DFT results

Task: estimate the rev-vdW-DF2//r2SCAN+rVV10 result for the reaction Al* + F* + iPrOH(g) → Al(OiPr)* + HF(g) at a top Al atom (originally bonded to 5 F) on α-AlF3(01-12) at its fivefold site (1.92 nm² cell) (remark: not checked against measurements).
Answer: reaction energy of ligand uptake -0.03 eV